rev-vdW-DF2//r²SCAN+rVV10 run on amorphous SiO2 with 4.1×10¹⁴ OH/cm², MoO2Cl2 adsorbed on a full inhibitor layer of butyl(dimethylamino)dimethylsilane (bound by SiMe2(nBu)(NMe2) + H* → SiC6H15* + C2H7N; 2.1 per nm²), less one molecule per cell,, 1.45 nm² supercell (remark: not checked against measurements; one patch of a glass that a learned potential made; the slab has a lower form) finished: adsorption energy of the intact molecule, negative when bound = -0.53 eV